First-principles data

At the r2SCAN molecular dynamics level, the recoil ejection of OSiF2(OH) from the surface of α-cristobalite SiO2(101) with 4.9 F per nm², then modified (added HF: 3.7 per nm²) (kick along the outward normal to the group OSiF2(OH) as a whole, which has 1 O-Si bond to the surface and whose O lies 2.60 Å below the highest atom, 1.63 nm² cell at 0 K, one trajectory after a recoil of 12.48 eV) shows a maximum retarding force on the recoiling OSiF<sub>2</sub>(OH) fragment of 5.59 eV/Å, a distance risen by the OSiF<sub>2</sub>(OH) when the restoring force peaks of 1.69 angstrom, a polar angle of the OSiF<sub>2</sub>(OH) flight direction upon escape from the surface of 48 °, a tangential translational energy of the OSiF<sub>2</sub>(OH) fragment as it breaks free of the surface of 0.38 eV, an internal kinetic energy E<sub>kin</sub>,int of OSiF<sub>2</sub>(OH) on clearing the surface of 0.61 eV and a kinetic energy of the substrate when the OSiF<sub>2</sub>(OH) group clears the surface of 2.52 eV.